{"formula": "Bi₂Sb₆SeSTe₁₀", "sg": "Pm", "xc": "PBE+D3(BJ)", "mean bond length at the Se site for 6-fold coordination [angstrom]": 2.983, "mean bond length at the S site for 6-fold coordination [angstrom]": 2.936}
{"formula": "Ti₈C₂SeS", "sg": "C222", "xc": "DFT-PBE", "mean bond length at the Se site for 6-fold coordination [angstrom]": 2.362}
{"formula": "Sn₃Ge₃Se₂STe₃", "sg": "Cm", "xc": "DFT-PBEsol", "mean bond length at the Se site for 6-fold coordination [angstrom]": 2.903, "mean bond length at the S site for 6-fold coordination [angstrom]": 2.857}
{"formula": "Pb9Cd3Se4S2Te6", "sg": "C2/m", "xc": "DFT-r2SCAN", "mean bond length at the Se site for 6-fold coordination [angstrom]": 3.085, "mean bond length at the S site for 6-fold coordination [angstrom]": 3.025}